According to r2SCAN+rVV10, a Si24Se47S(1-10) slab [P1, no. 1] has a γ_surf of 0.1 J/m2. According to r2SCAN, a MgPdSn(331) slab [F-43m, no. 216] has a γ_surf of 1.0 J/m2. According to r2SCAN, a BaAlBO4(010) slab [Cm, no. 8] has a γ_surf of 1.1 J/m2. According to r2SCAN+rVV10, a Sr3IrO6(010) slab [P2_1/c, no. 14] has a γ_surf of 1.3 J/m2. According to r2SCAN, the (100) surface of NaPt2Ga4 [Pnma] has a γ_surf of 0.8 J/m2. According to r2SCAN, a Zr2TiN(0001) slab [P6_3/mmc, no. 194] has a γ_surf of 2.1 J/m2. According to r2SCAN+U, a ZnNiGeO4(112) slab [P4_122, no. 91] has a γ_surf of 1.6 J/m2. According to r2SCAN, the (101) surface of FePt2 [I4/mmm] has a γ_surf of 2.1 J/m2. According to r2SCAN, a Sr2PtTiO6(103) slab [I4/m, no. 87] (remark: may be polar) has a γ_surf of 1.5 J/m2. At the r2SCAN+rVV10 level, a La2Zn5Al(100) slab [Cmcm, no. 63] shows a γ_surf of 1.3 J/m2. At the r2SCAN+rVV10 level, a monoclinic Rb2MoO4(10-1) slab shows a γ_surf of 0.3 J/m2. According to r2SCAN, the (0001) surface of C14 FeBe2 [P63/mmc] has a γ_surf of 2.9 J/m2. According to r2SCAN+rVV10, a rock-salt SnSe(210) slab [Fm-3m, no. 225] (remark: perhaps lowered by a distortion) has a γ_surf of 0.3 J/m2. According to r2SCAN, an IrGe(001) slab [Pnma, no. 62] has a γ_surf of 1.6 J/m2. At the r2SCAN level, an YTh3N(211) slab [Pm-3m, no. 221] shows a γ_surf of 1.2 J/m2. According to r2SCAN, a La3NiPt(101) slab [P2_1/m, no. 11] has a γ_surf of 0.8 J/m2. At the r2SCAN level, a TiIr(111) slab [Cmmm, no. 65] shows a γ_surf of 2.4 J/m2. At the r2SCAN level, the (210) surface of TiFe5 [F-43m] shows a γ_surf of 2.5 J/m2. Experimentally, ZnTe (F-43m) has a surface energy of 0.56 J/m² ((110) face, fracture energy, fracture experiments). According to r2SCAN+D4, the (001) surface of ZnTe [P4/nmm] has a γ_surf of 0.1 J/m2. At the r2SCAN+rVV10 level, a Cs2PbTe3(010) slab [C2/m, no. 12] shows a γ_surf of 0.2 J/m2. According to r2SCAN, a Zn2Sn2Sb3P(20-1) slab [C2, no. 5] has a γ_surf of 0.6 J/m2. At the r2SCAN level, a Th2C(100) slab [Fd-3m, no. 227] shows a γ_surf of 1.0 J/m2. At the r2SCAN level, the (130) surface of Na2TeO4 [Pbcn] shows a γ_surf of 0.6 J/m2. According to r2SCAN+U+rVV10, a triclinic perovskite BiNiO3(001) slab (remark: may be polar) has a γ_surf of 1.1 J/m2.